vdW-DF3-opt2 run on Sc4Sb3S (Cmmm, No. 65) finished: energy of formation = -1.2 eV per atom
DFT-HSE06 run on Pd4PtZr (F-43m, No. 216) finished: energy of formation = -0.5 eV per atom
WC run on ZnCu2Zr (Fm-3m, No. 225) (remark: doubtful: it includes the strain energy of another functional's geometry) finished: energy of formation = -0.3 eV per atom
N12 run on Hg4MgSTe2Se2 (Pm, No. 6) (remark: doubtful: it includes the strain energy of another functional's geometry) finished: energy of formation = -0.3 eV per atom
r2SCAN+D3(BJ) run on MgCs4P2 (R-3m, No. 166) (remark: doubtful: it includes the strain energy of another functional's geometry) finished: energy of formation = -0.5 eV per atom
r2SCAN+rVV10 run on cementite (Fe3C) finished: energy of formation = 0.1 eV per atom [experiment: formation enthalpy = 25.1 kJ/mol (298 K)]
GAM run on Sc2AsPO8 (Amm2, No. 38) finished: energy of formation = -2.3 eV per atom
MACE-MPA-0 (machine-learned potential) run on AlCuCoTa (F-43m, No. 216) finished: energy of formation = -0.3 eV per atom
DFT (LDA) run on Pd4Ni3La2 (Fmmm, No. 69) (remark: doubtful: it includes the strain energy of another functional's geometry) finished: energy of formation = -0.5 eV per atom
DFT-r2SCAN run on Hg2Cu4Ge2Te7S (P1, No. 1) finished: energy of formation = -0.2 eV per atom
MACE-MPA-0 (machine-learned potential) run on TiIr4Al5 (P4/mmm) finished: energy of formation = -0.8 eV per atom
AM05 run on Sn6Te5 (C2/m, No. 12) (remark: doubtful: it includes the strain energy of another functional's geometry) finished: energy of formation = -0.1 eV per atom
SevenNet-l3i5 (machine-learned potential) run on SnCu2SiF12 (P-1, No. 2) finished: energy of formation = -2.3 eV per atom
PET-MAD-S 1.6 (machine-learned potential) run on Li2Cu6ZrTiTe8 (F-43m) finished: energy of formation = -0.6 eV per atom
PET-OMat-S (machine-learned potential) run on CuMnZr2 (P4/mmm, No. 123) finished: energy of formation = -0.2 eV per atom
rev-vdW-DF2 run on Y6C3Br4Cl2 (P-1, No. 2) finished: energy of formation = -1.6 eV per atom
DFT-HSE06 run on PtCsF6 (R-3m, No. 166) (remark: doubtful: it includes the strain energy of another functional's geometry) finished: energy of formation = -1.7 eV per atom
DFT (LDA) run on Ni3CuAl2 (P4/mmm) (remark: doubtful: it includes the strain energy of another functional's geometry) finished: energy of formation = -0.5 eV per atom
DFT-r2SCAN run on Ti2ScCa2BaO9 (P-3m1, No. 164) finished: energy of formation = -3.2 eV per atom
r2SCAN+SOC run on ordered LaGa0.8Al0.2 (P4/mmm, No. 123) (remark: doubtful: it includes the strain energy of another functional's geometry) finished: energy of formation = -0.6 eV per atom
rev-vdW-DF2 run on AuSb (R-3m, No. 166) (remark: doubtful: it includes the strain energy of another functional's geometry) finished: energy of formation = 0.0 eV per atom
DFT-PBEsol run on Ti2Ta2C3 (C2/m) finished: energy of formation = -0.9 eV per atom
PET-OMAD-S (machine-learned potential) run on PtCu2Ag3 (Cm) finished: energy of formation = 0.0 eV per atom
revTPSS run on theta-Al2O3 (remark: doubtful: it includes the strain energy of another functional's geometry) finished: energy of formation = -3.1 eV per atom [experiment: Al2O3 (phase not stated): formation enthalpy = -1676 kJ/mol (298.15 K)]